Computed values

compound	symmetry	case	method	remark	result
CdRb₂F₂I₂	I4/mmm	biaxial ε_∥ = -1%, (001) plane	r2SCAN meta-GGA	-	lattice constant a 4.767 Å; lattice constant c 17.49 Å; density 4.805 g/cm³; mean distance to the nearest neighbour 2.698 Å; shortest distance from Rb to its first shell of neighbours 2.997 Å; longest distance from Rb to its first shell of neighbours 2.997 Å
PdLi₂H₄	I4/mmm	-	r2SCAN meta-GGA	-	volume 9.3 Å³ per atom
RuMoW₂	Fm-3m	-	r2SCAN meta-GGA	-	volume 15.3 Å³ per atom
CaAu₂SiS₄	Pmn2₁	-	HSE06 hybrid DFT	-	calculated smallest direct gap 3.075 eV
Bi₃Sb₃WO₁₂	R3	-	DFT (PBEsol)	-	volume 15.1 Å³ per atom
Ti2GaN	R3m	-	r2SCAN meta-GGA	-	volume 12.9 Å³ per atom
BiLaCs₂Te₄	P2/m	-	r2SCAN meta-GGA	-	energy of formation -1.25 eV per atom
PtIr₅	Cmmm	biaxial ε_∥ = +1%, (001) plane	HSE06 hybrid DFT	without LO-TO splitting	top optical phonon 204 cm⁻¹